Computed values

With DFT-r2SCAN, we obtain for tetragonal ordered Mg0.5Hg0.25Zn0.25S (P-4m2, tetragonal) (remark: doubtful: two programs disagree under PBEsol) a mean lattice thermal conductivity at 300 K of 3.171 W/(m K), a lattice thermal conductivity across the c axis at 300 K of 4.251 W/(m K), a lattice thermal conductivity along the c axis at 300 K of 1.012 W/(m K) and a mean lattice thermal conductivity at 300 K with a single isotope of each element of 3.277 W/(m K).

With SCAN, we obtain for VFe3 (Pm-3m) (+0.5% uniaxial strain along [111]) (remark: doubtful) a density of states within about 0.2 eV of the Fermi level of 0.861 states/eV per atom, a mean Fermi velocity of 2.433 10⁵ m/s, a spin polarisation near the Fermi level of -92.85 %, a largest spin moment on one atom of 2.315 μB, an energy relative to the unstrained cell of -1.315 meV/atom and a uniaxial stress, positive in tension of -3.801 GPa.

With DFT-HSE06, we obtain for tetragonal WPt4 (I4/m, tetragonal) a density of states within about 0.4 eV of the Fermi level of 0.587 states/eV per atom and a highest zone-centre vibration of the computed cell of 181.8 cm⁻¹.

Calculations on tetragonal In4GeSb2Se (I-42m, tetragonal) with DFT-PBEsol yield a bulk modulus of 44 GPa.

Calculations on Ba4CuZn (P4/mmm) with DFT-r2SCAN yield a formation energy of -0.05 eV/atom.

Calculations on Ag2TlBiCl6 (R3) (+3% biaxial strain in the (0001) plane, other dimensions held) with DFT-PBEsol yield a lowest optical phonon at the zone centre (negative if imaginary) of 11.68 cm⁻¹, a mean electronic relative permittivity of 4.324, a long-wavelength refractive index (mean over directions) of 2.079 and a birefringence (extraordinary less ordinary index) of -0.067.

With DFT-HSE06, we obtain for Nb2W5 (R-3m) (+1% biaxial strain in the (0001) plane, other dimensions held) a density of states within about 0.2 eV of the Fermi level of 0.358 states/eV per atom and an energy relative to the unstrained cell of 6.496 meV/atom.

With DFT (LDA), we obtain for hexagonal CaGaAsO (P63mc, hexagonal) a volume of 18.1 Å³/atom.

Calculations on cubic TaNi4Ga (F-43m, cubic) with DFT (LDA) yield a calculated band gap of 0.00 eV.

Calculations on monoclinic HgTlInSnBr4 (Cm, monoclinic) with DFT-PBEsol yield an electron effective mass of 0.29 m_e.

With r2SCAN+D3(BJ), we obtain for triclinic WSeCl4 (P-1, triclinic) a density of 4.206 g/cm³, a mean distance to the nearest neighbour of 2.272 Å, a lattice constant a of 6.101 Å, a lattice constant b of 6.985 Å, a lattice constant c of 8.254 Å and a mean distance from the Se site to its first shell of neighbours of 2.214 Å.

With DFT-r2SCAN, we obtain for Cu2CdSiSe3Te (Cm) an electron effective mass of 0.10 m_e.